Simulation summary

formula  symmetry  system  method  remark  result
monoclinic In1 S1 Sb1  C2/m  Br(S) defect, in the growth regime where the defect forms most readily  r2SCAN+rVV10 with HSE06 band edges  further charges may be stable  formation energy at the VBM for charge state +1 -0.01 eV; formation energy at the VBM for charge state 0 1.05 eV; formation energy at the VBM for charge state -1 2.09 eV; formation energy at the VBM for charge state -2 3.60 eV; formation energy at the VBM for charge state -3 5.12 eV
monoclinic Cd1 S3 Zn2  Cc  Cd(Zn) defect, Wyckoff 4a (0.0, 0.25, 0.5), at the chemical potential limit that most favors the defect  r2SCAN with HSE06 band edges  -  formation energy at the VBM for charge state 0 0.11 eV